DFT-PBEsol predicts that ordered Mg1.5Cd0.5Rh2Ge (Cm) has a transverse speed of sound in a polycrystal of 2.475 km/s and an elastic Debye temperature of 322.3 K.